Simulation summary

## zinc-blende GaAs (F-43m), interstitial Mn, with the pure elements as reservoirs
rev-vdW-DF2 with HSE06 band edges results
remark: a lower state may be missing; not checked against measurements
formation energy with Fermi level in mid gap: 2.17 eV
most stable charge with Fermi level in mid gap: 2 e

## zircon-type hafnium silicate, H-on-O substitution, chemical potentials referenced to the elemental phases
hybrid DFT (HSE06) results
remark: not checked against measurements
formation energy with Fermi level in mid gap: 4.80 eV
most stable charge with Fermi level in mid gap: 1 e
formation energy with Fermi level at valence band top (charge +1): 1.20 eV
formation energy with Fermi level at valence band top (charge -1): 12.35 eV

## B-tantala (C2/c, monoclinic), Mo interstitial, chemical potentials referenced to the elemental phases
r2SCAN with HSE06 band edges results
remark: a lower state may be missing; an unsure finite-size correction; not checked against measurements
formation energy with Fermi level in mid gap: -1.40 eV
most stable charge with Fermi level in mid gap: 4 e

## cristobalite-like GeSe2 (I-42d), Si on Ge's site, with the pure elements as reservoirs
r2SCAN+rVV10 with HSE06 band edges results
remark: not checked against measurements
formation energy with Fermi level in mid gap: -0.61 eV
most stable charge with Fermi level in mid gap: 0.00 e

## B3 aluminum phosphide, Ni interstitial, chemical potentials referenced to the elemental phases
rev-vdW-DF2 with HSE06 band edges results
remark: a lower state may be missing; not checked against measurements
formation energy with Fermi level in mid gap: 0.87 eV
most stable charge with Fermi level in mid gap: 0.00 e

## HZO (Cmmm, orthorhombic), Y-on-Hf substitution, chemical potentials referenced to the elemental phases
r2SCAN with HSE06 band edges results
remark: not checked against measurements
formation energy with Fermi level in mid gap: 0.86 eV
most stable charge with Fermi level in mid gap: -1 e

## Al7InN8 (Cm, monoclinic), As-on-N substitution, ordered compound, not a random alloy, Wyckoff site 2a, 4 × Al at d_avg = 1.94 Å, Δμi = 0 for every element i (relative to the pure element)
hybrid DFT (HSE06) results
remark: not checked against measurements
formation energy with Fermi level in mid gap: 3.74 eV
most stable charge with Fermi level in mid gap: 0.00 e
formation energy with Fermi level at valence band top (charge +2): 2.10 eV
formation energy with Fermi level at valence band top (charge +1): 2.65 eV
formation energy with Fermi level at valence band top (charge 0): 3.74 eV

## bixbyite indium(III) oxide, F interstitial, chemical potentials referenced to the elemental phases
hybrid DFT (HSE06) results
remark: a lower state may be missing; not checked against measurements
formation energy with Fermi level in mid gap: -0.36 eV
most stable charge with Fermi level in mid gap: -1 e
formation energy with Fermi level at valence band top (charge +1): -0.23 eV
formation energy with Fermi level at valence band top (charge 0): 0.09 eV
formation energy with Fermi level at valence band top (charge -1): 0.94 eV